DFT results

With r²SCAN, we obtain for PbPt2Y2Sm3 in Cmcm (remark: 4f levels left out) a theoretical band gap of 0.0 eV.

Calculations on ZrCaBaF8 in C2/c with HSE06 yield a theoretical band gap of 8.2 eV.